Calculated properties

Within Boltzmann equation in r²SCAN, Mg2SiO4 (Fd-3m) is found to have a share of the lattice thermal conductivity that is tunnelling between modes at 300 K by the Boltzmann equation in r2SCAN of 1.95 %, a ratio of the best direction's lattice thermal conductivity to the worst's at 300 K by the Boltzmann equation in r2SCAN of 1.00, a lattice thermal conductivity in its worst direction at 300 K by the Boltzmann equation in r2SCAN of 33.37 W/(m K), a mean width of the phonons, as a share of their frequency, in r2SCAN at 300 K of 0.8 % and a mean lattice thermal conductivity at 300 K by the Boltzmann equation in r2SCAN of 33.37 W/(m K). When Mg2SiO4 (forsterite, Pnma) is measured, the thermal conductivity is 3.3 W/(m K) (ceramic). orthorhombic Mg$_{2}$GaAsN$_{4}$ (Pmn2$_{1}$, orthorhombic) was studied in Boltzmann equation in r²SCAN, where its share of the lattice thermal conductivity that is tunnelling between modes at 300 K by the Boltzmann equation in r2SCAN equals 0.38 %, its ratio of the best direction's lattice thermal conductivity to the worst's at 300 K by the Boltzmann equation in r2SCAN equals 1.46, its lattice thermal conductivity in its worst direction at 300 K by the Boltzmann equation in r2SCAN equals 45.55 W/(m K), its mean width of the phonons, as a share of their frequency, at 300 K by the Boltzmann equation in r2SCAN equals 0.52 %, its mean lattice thermal conductivity at 300 K by the Boltzmann equation in r2SCAN equals 59.09 W/(m K) and its mean lattice thermal conductivity in r2SCAN at 300 K in grains of 20 nm equals 9.16 W/(m K).